Calculated properties

amorphous HfO2 with 6.7 OH groups/nm², surface Hf atom (bonded to 6 O, and to F of the adsorbate; 3.1 Å below the adsorbate-free surface's top heavy atom) beside intact adsorbed CF2, adsorbed at a surface density of 0.84 × 10¹⁴ per cm² by r²SCAN on r²SCAN+rVV10 geometries (remark: one small patch, and a learned potential made the glass; partly dissociated, with a bond stretched by over 18%; at best metastable, as a reacted form is lower; a bond of the surface opens) => net Bader charge of the hafnium atom in the ground state 2.65 e, net Bader charge of the core-ionized hafnium atom, core-hole charge included 2.80 e